Task: estimate the MACE-MPA-0 (machine-learned potential) result for Li2GaAlO4 (I-4) (remark: without LO-TO splitting).
Answer: highest-frequency Γ mode without LO–TO splitting 696 cm^-1

Task: estimate the r2SCAN result for Ni₆VTa (Cmmm, no. 65) (+3% uniaxial strain along [100]) (remark: without LO-TO splitting).
Answer: highest-frequency Γ mode without LO–TO splitting 281 cm^-1

Q: What does BEEF-vdW give for Mo₅Hf (P4/mmm, no. 123) (remark: without LO-TO splitting)?
A: The highest-frequency Γ mode without LO–TO splitting is 262 cm^-1.

Task: estimate the HSE06 result for hexagonal SnPt (-0.8% biaxial strain in the (11-20) plane) (remark: without LO-TO splitting).
Answer: highest-frequency Γ mode without LO–TO splitting 202 cm^-1

Q: What does PET-MAD-S 1.6 (machine-learned potential) give for TiNbC (P4/nmm, no. 129) (remark: without LO-TO splitting)?
A: The highest-frequency Γ mode without LO–TO splitting is 634 cm^-1.

Task: estimate the PBEsol result for Pt₅Ag₂ (I4/mmm, no. 139) (remark: without LO-TO splitting).
Answer: highest-frequency Γ mode without LO–TO splitting 190 cm^-1

Task: estimate the PBEsol result for CsIF6 (R-3) (-1% biaxial strain in the (10-10) plane) (remark: without LO-TO splitting).
Answer: highest-frequency Γ mode without LO–TO splitting 557 cm^-1

Task: estimate the PET-MAD-S 1.6 (machine-learned potential) result for GaNaAs (C2/m, no. 12) (+3.38% shear strain between [001] and [010]) (remark: without LO-TO splitting).
Answer: highest-frequency Γ mode without LO–TO splitting 261 cm^-1